Within DFT (PBEsol), Ca2Sr2SiGe (space group P-4m2) is found to have a bulk modulus of 34 GPa.